* Tm2CoGe2 (C2/m): GGA-PBE (remark: 4f levels left out) calculated gap between filled and empty bands at the mesh's k-points, which can be wider than the band gap (0 if under 0.1 eV) 0.00 eV
* AgNiMnO4 (Imma): PBE+U calculated gap between filled and empty bands at the mesh's k-points, which can be wider than the band gap (0 if under 0.1 eV) 0.00 eV